r2SCAN+rVV10 gives BuOH adsorbed on hydroxylated monoclinic HfO2(-111), with 2.3 terminal OH and 2.3 bridging OH per nm² (coverage 0.76 per nm², intact) a net Bader charge on the adsorbate of 0.02 e and a vacuum level shift on adsorption of -0.60 eV.

r2SCAN+rVV10 predicts that atomic Cl adsorbed on 4H-SiC(0001), with one H on each top Si atom (coverage 1.02 per nm²) (remark: at best metastable, as a reacted form is lower in r2SCAN+rVV10; a bond of the surface opens) has a net Bader charge on the adsorbate of -0.76 e, a vacuum level shift on adsorption of 0.10 eV and a magnitude of the adsorbate's Hirshfeld spin moment of 0.03 μB.